Computed values

ZrTa2NbN4 (space group P4mm), Sn_{Zr}, 1 of 4 replaced by HSEsol (remark: doubtful: the cell isn't fully relaxed) => N(E) within ~0.4 eV of E_F 0.296 states/eV per atom